DFT results

## Pb (111) contact to AlGaN₂ (010) [wurtzite (10-10)]
r2SCAN+rVV10 with HSE06 band edges results
remark: this method failed a lab check: a barrier's change between two metals on one substrate
electron barrier: 1.98 eV
hole barrier: 2.41 eV

## chalcopyrite CaGeN₂
r2SCAN results
formation energy: -0.8 eV/atom

## Fm-3m NaCl(100) on R-3m Al4C3(0001)
r2SCAN+rVV10 results
work of separation: 0.310 J/m²
shortest distance across: 2.84 Å
interface dipole: -0.399 eV

## hexagonal GaN (112̄0) grown on Ta₃N₅ (110)
r2SCAN+rVV10 results
work of separation: 1.67 J/m²
shortest distance across: 1.93 Å
interface dipole: 0.542 eV

## interface between Ta (110) and HfO₂ (110) (polar orthorhombic hafnia structure)
r2SCAN+rVV10 results
spacing: 1.65 Å

## SnO₂ (110) grown on MgSb₂O₆ (001), fit 2
r2SCAN+rVV10 results
work of separation: 1.94 J/m²
shortest distance across: 2.01 Å
interface dipole: 0.386 eV

## P-6m2 WC(10-10) on P63mc AlN(10-10)
r2SCAN+rVV10 results
shortest distance across: 1.57 Å
interface dipole: 1.45 eV

## Ge (100) covered by Y
r2SCAN with HSE06 band edges results
electron barrier: 0.199 eV
hole barrier: 0.453 eV

## SrTiO₃ (100) grown on Bi₂TeO₅ (100)
r2SCAN+rVV10 results
work of separation: 1.27 J/m²
shortest distance across: 2.09 Å
interface dipole: 0.606 eV

## CaF₂ (111) grown on HfSiO₄ (100)
r2SCAN+rVV10 results
work of separation: 1.25 J/m²
shortest distance across: 2.03 Å
interface dipole: -0.739 eV

## two-layer ZnPSe₃ slab
r2SCAN+rVV10 results
normal stiffness: 47.5 GPa/nm
shear stiffness: 9.27 GPa/nm
gap between the layers' outermost nuclei: 2.62 Å

## NaSbO₃/K₀.₅Na₀.₅TaO₃ heterojunction grown on SrTiO₃(001)
a dielectric-dependent hybrid + spin-orbit coupling results
remark: this method failed a lab check: barrier for electrons
electron barrier from the first layer into the second: 1.25 eV

## Im-3m Na(100) on Fm-3m CaO(100)
r2SCAN+rVV10 results
remark: this method failed a lab check: work of separation
work of separation: 0.310 J/m²

## In (101) contact to Al₅C₃N (0001)
r2SCAN+rVV10 with HSE06 band edges results
remark: this method failed a lab check: a barrier's change between two metals on one substrate
electron barrier: 0.455 eV
hole barrier: 1.85 eV

## Ti (0001) grown on c-BN (111)B, fit 2
r2SCAN+rVV10 results
remark: this method failed a lab check: work of separation
work of separation: 4.61 J/m²

## BaPd (010) grown on KCl (100)
r2SCAN+rVV10 results
shortest distance across: 3.18 Å
interface dipole: 0.827 eV